Simulation summary

compound & space group & system & method & theoretical E$_g$ [eV] \\
\hline
PtPbF$_8$ & R-3, No. 148 & ISPIN = 1 & r2SCAN+rVV10 & 1.68 \\